Relaxed structures from a DFT study of the ligand transfer F* + SiBr4 → Br* + SiFBr3, which hands Br to a top Al atom (originally bonded to 3 O and 3 F) on fluorinated α-Al2O3(0001), with 15.3 F per nm²

They can include metastable forms and reference structures, such as a clean host or a free molecule. Learned potentials proposed many of the starting structures, and made any amorphous part.

A slab (Al42Br4F42O42Si), relaxed in r2SCAN+rVV10 with the first 28 atoms held:
131
Lattice="12.5758 0 0 -6.2879 10.891 0 0 0 25" pbc="T T F"
F 10.91 0.639 6
F 1.387 1.123 6.001
F 3.873 1.349 6.001
F 6.419 2.195 6.001
F 9.472 2.679 6
F -0.618 2.905 6
F 1.928 3.751 6
F 4.981 4.235 6
F 7.466 4.461 6
F -2.563 5.307 6
F 0.489 5.791 6
F 2.975 6.017 6
F 5.521 6.863 6
F -4.002 7.347 6
F -1.516 7.573 6
F 1.03 8.419 6.001
F 4.082 8.903 6
F 6.568 9.129 6
F -3.462 9.975 6
F -0.409 10.459 6
F 2.077 10.684 6
Al 5.391 1.038 6.824
Al 0.899 2.593 6.824
Al 8.984 4.149 6.824
Al 4.492 5.705 6.824
Al 0.001 7.261 6.824
Al -4.491 8.817 6.824
Al 3.594 10.373 6.824
Al 2.696 0.519 7.153
Al 10.78 2.075 7.152
Al 6.289 3.631 7.153
Al 1.798 5.186 7.153
Al -2.694 6.742 7.153
Al 5.39 8.298 7.153
Al 0.899 9.854 7.153
O 4.28 0.076 8.065
O 6.778 0.556 8.066
O 9.604 0.924 8.065
O -0.212 1.633 8.065
O 2.287 2.112 8.065
O 5.114 2.48 8.065
O 7.873 3.188 8.066
O 10.371 3.668 8.066
O 0.622 4.036 8.066
O 3.382 4.744 8.066
O 5.88 5.224 8.066
O 8.707 5.591 8.066
O -1.11 6.299 8.067
O 1.388 6.779 8.066
O 4.215 7.147 8.066
O 6.975 7.855 8.066
O -3.103 8.335 8.066
O -0.277 8.703 8.066
O 2.483 9.411 8.066
O 4.981 9.891 8.065
O -4.768 10.259 8.065
Al 0 0 8.88
Al 8.085 1.556 8.881
Al 3.594 3.112 8.881
Al -0.897 4.667 8.882
Al 7.187 6.224 8.881
Al 2.695 7.779 8.882
Al -1.796 9.335 8.881
Al 5.391 1.037 9.425
Al 0.899 2.594 9.425
Al 8.984 4.149 9.425
Al 4.492 5.705 9.426
Al 0.001 7.261 9.427
Al -4.491 8.816 9.425
Al 3.593 10.372 9.426
O 8.361 0.112 10.242
O 11.187 0.482 10.239
O 1.112 0.961 10.237
O 3.871 1.669 10.239
O 6.698 2.038 10.241
O 9.197 2.517 10.242
O -0.622 3.225 10.241
O 2.206 3.594 10.242
O 4.706 4.073 10.241
O 7.464 4.78 10.241
O -2.286 5.149 10.243
O 0.214 5.629 10.243
O 2.972 6.336 10.243
O 5.799 6.706 10.243
O 8.298 7.184 10.243
O -1.519 7.892 10.244
O 1.307 8.261 10.242
O 3.807 8.74 10.242
O 6.564 9.447 10.24
O -3.184 9.817 10.239
O -0.684 10.296 10.242
Al 2.696 0.518 11.158
Al 10.779 2.074 11.161
Al 6.29 3.631 11.16
Al 1.798 5.186 11.164
Al -2.694 6.742 11.164
Al 5.39 8.298 11.163
Al 0.898 9.854 11.164
Al 0 0 11.474
Al 8.085 1.555 11.476
Al 3.594 3.112 11.477
Al -0.898 4.668 11.477
Al 7.186 6.223 11.476
Al 2.695 7.779 11.477
Al -1.797 9.335 11.478
F 7.055 0.402 12.313
F 9.599 1.244 12.312
F -0.485 1.47 12.304
F 2.564 1.954 12.304
F 5.112 2.797 12.305
F 7.6 3.024 12.311
F -1.924 3.511 12.313
F 0.617 4.353 12.312
F 3.108 4.578 12.313
F 6.159 5.067 12.311
F 8.701 5.909 12.311
F -1.384 6.136 12.311
F 1.666 6.624 12.311
F 4.21 7.466 12.311
F 6.701 7.691 12.313
F -2.826 8.18 12.312
F -0.282 9.022 12.312
F 2.209 9.248 12.311
F 5.259 9.736 12.309
F -4.772 10.578 12.302
F -2.284 10.804 12.308
Br 0.865 2.35 15.265
Br 4.373 1.642 15.375
Br -4.281 9.846 15.518
Si 2.398 1.032 16.117
Br 2.356 1.175 18.306

A slab (Al42BrF41O42), relaxed in r2SCAN+rVV10 with the first 28 atoms held:
126
Lattice="12.5758 0 0 -6.2879 10.891 0 0 0 25" pbc="T T F"
F 10.91 0.639 6
F 1.387 1.123 6.001
F 3.873 1.349 6.001
F 6.419 2.195 6.001
F 9.472 2.679 6
F -0.618 2.905 6
F 1.928 3.751 6
F 4.981 4.235 6
F 7.466 4.461 6
F -2.563 5.307 6
F 0.489 5.791 6
F 2.975 6.017 6
F 5.521 6.863 6
F -4.002 7.347 6
F -1.516 7.573 6
F 1.03 8.419 6.001
F 4.082 8.903 6
F 6.568 9.129 6
F -3.462 9.975 6
F -0.409 10.459 6
F 2.077 10.684 6
Al 5.391 1.038 6.824
Al 0.899 2.593 6.824
Al 8.984 4.149 6.824
Al 4.492 5.705 6.824
Al 0.001 7.261 6.824
Al -4.491 8.817 6.824
Al 3.594 10.373 6.824
Al 6.29 3.635 7.148
Al 1.801 5.189 7.145
Al -2.699 6.742 7.148
Al 0.897 9.85 7.146
Al 2.671 0.509 7.16
Al 10.799 2.057 7.161
Al 5.396 8.32 7.166
O 9.571 0.93 8.04
O 2.314 2.134 8.043
O 6.981 7.827 8.041
O 4.279 0.079 8.071
O 6.77 0.549 8.072
O -0.202 1.637 8.089
O 5.127 2.483 8.065
O 7.876 3.186 8.078
O 10.372 3.658 8.083
O 0.634 4.052 8.055
O 3.387 4.755 8.064
O 5.881 5.217 8.069
O 8.71 5.58 8.07
O -1.112 6.303 8.068
O 1.385 6.785 8.07
O 4.216 7.149 8.073
O -3.1 8.322 8.06
O -0.282 8.708 8.075
O 2.465 9.41 8.07
O 4.967 9.896 8.087
O -4.775 10.25 8.081
Al 8.08 1.548 8.857
Al 3.611 3.132 8.865
Al -0.883 4.673 8.861
Al 7.187 6.219 8.877
Al 2.698 7.781 8.877
Al -1.817 9.329 8.87
Al 6.283 10.878 9.133
Al 5.399 1.037 9.407
Al 0.94 2.58 9.385
Al 8.981 4.145 9.429
Al 4.496 5.718 9.429
Al -0.008 7.269 9.429
Al -4.531 8.807 9.404
Al 3.586 10.371 9.399
O 11.088 0.504 10.2
O 1.153 1.005 10.207
O 3.897 1.688 10.222
O 6.698 2.043 10.241
O -0.564 3.256 10.211
O 2.22 3.609 10.232
O -2.285 5.136 10.249
O 2.967 6.34 10.243
O 5.799 6.704 10.249
O 8.299 7.168 10.235
O 6.575 9.382 10.219
O -3.21 9.812 10.219
O 8.339 0.105 10.259
O 9.21 2.492 10.289
O 4.707 4.082 10.25
O 7.466 4.767 10.254
O 0.209 5.642 10.252
O -1.531 7.895 10.255
O 1.289 8.266 10.266
O 3.79 8.752 10.255
O -0.721 10.315 10.276
Al 2.666 0.571 10.971
Al 10.903 2.072 10.951
Al 5.427 8.376 11.123
Al 6.284 3.638 11.166
Al 1.794 5.188 11.156
Al -2.712 6.73 11.157
Al 0.864 9.843 11.17
Al 8.055 1.542 11.443
Al 3.578 3.108 11.472
Al -0.905 4.668 11.47
Al 7.165 6.245 11.475
Al 2.708 7.777 11.471
Al -1.86 9.342 11.474
F -1.92 3.421 12.239
F 7.048 0.403 12.326
F 2.519 1.912 12.257
F 5.096 2.789 12.311
F 7.61 2.986 12.328
F 0.602 4.352 12.314
F 3.088 4.56 12.327
F 6.167 5.062 12.326
F 8.678 5.91 12.316
F -1.413 6.108 12.331
F 1.68 6.623 12.32
F 4.227 7.479 12.295
F 6.689 7.725 12.319
F -2.855 8.161 12.313
F -0.346 9.07 12.342
F 2.197 9.245 12.338
F -2.573 10.738 12.319
F -0.608 1.423 12.437
F 9.553 1.04 12.485
F 5.094 9.733 12.457
Al 10.978 0.281 13.241
Br 10.863 0.216 15.438
